Calculated properties

When oxygen vacancy in 2:1:2 amorphous In-Ga-Zn oxide (In:Ga:Zn cation ratio) (sample #3 (161 atoms), Fermi level at the CBM, relative to ½O2) is calculated with HISS (remark: a learned potential made the glass; not checked against measurements), the sum of the lowest formation energy and the long-range migration barrier, charge +2 is 4.28 eV.
We ran DFT-r2SCAN on H at an interstitial site in amorphous In-Zn oxide (In:Zn = 1:5 at. ratio) (sample #5 (150 atoms), Fermi level at the CBM, relative to ½H2) (remark: a learned potential made the glass; the activation energy is too high, to judge by measurements) and found that its sum of the lowest formation energy and the long-range migration barrier, charge +1 is 0.00 eV.
We ran DFT-r2SCAN on interstitial H in amorphous In-Ga-Zn-O with an In:Ga:Zn atomic ratio of 2:2:1 (sample #5 (168 atoms), Fermi level at the CBM, relative to ½H2) (remark: a learned potential made the glass; the activation energy is too high, to judge by measurements) and found that its sum of the lowest formation energy and the long-range migration barrier, charge +1 is -0.04 eV.
When interstitial H in amorphous In-Ga-Zn-O with an In:Ga:Zn atomic ratio of 2:3:1 (sample #3 (174 atoms), Fermi level at the CBM, relative to ½H2) is calculated with HISS (remark: a learned potential made the glass; the activation energy is too high, to judge by measurements; the highest saddle's energy is only estimated), the sum of the lowest formation energy and the long-range migration barrier, charge +1 is 0.83 eV.
We ran HSE06 (relaxed in HSE06) on oxygen vacancy in 1:2:1 amorphous In-Ga-Zn oxide (In:Ga:Zn cation ratio) (sample #2 (171 atoms), Fermi level at the CBM, relative to ½O2) (remark: a learned potential made the glass; not checked against measurements; corrected for the glass's own relaxation) and found that its sum of the lowest formation energy and the long-range migration barrier, charge +2 is 3.43 eV.
When hydrogen interstitial in a-In2O3 (sample #2 (180 atoms), Fermi level at the CBM, relative to ½H2) is calculated with DFT-r2SCAN (remark: a learned potential made the glass; the activation energy is too high, to judge by measurements), the sum of the lowest formation energy and the long-range migration barrier, charge +1 is -0.62 eV.
We ran DFT-r2SCAN on oxygen vacancy in 1:1:4 amorphous In-Ga-Zn oxide (In:Ga:Zn cation ratio) (mean across samples, EF at CBM, reservoir ½O2) (remark: a learned potential made the glass; not checked against measurements) and found that its sum of the lowest formation energy and the long-range migration barrier, charge +2 is 3.48 eV.
When oxygen vacancy in 5:1:6 amorphous In-Ga-Zn oxide (In:Ga:Zn cation ratio) (sample #5 (162 atoms), Fermi level at the CBM, relative to ½O2) is calculated with DD-PBE0 (remark: a learned potential made the glass; not checked against measurements), the sum of the lowest formation energy and the long-range migration barrier, charge +2 is 3.83 eV.